1. wurtzite GaN (space group P63mc), Fe on Ga's site next to a vacancy of N, charge +1, spin 5/2, about Cs symmetry, nucleus: Ga with 3 N at 1.92 Å, 3.23 Å from the atom with the most spin: DD-PBE0 on HSE06 geometries (remark: the isotropic part lacks core polarization) isotropic ⁶⁹Ga hyperfine coupling a 11.5 MHz, axial ⁶⁹Ga hyperfine coupling b (A∥ = a + 2b) 1.88 MHz
2. β-Ga2O3 (space group C2/m), Ge on Ga's site next to a vacancy of Ga, charge 0, spin 1, on the Ga site with 4 O at a mean 1.84 Å and the Ga site with 4 O at a mean 1.84 Å, about C2h symmetry, nucleus: Ga with 6 O at 1.92 to 2.11 Å, 3.47 Å from the atom with the most spin, mean of 2 alike: DD-PBE0 on HSE06 geometries (remark: the isotropic part lacks core polarization) isotropic ⁶⁹Ga hyperfine coupling a -0.94 MHz, axial ⁶⁹Ga hyperfine coupling b (A∥ = a + 2b) 0.21 MHz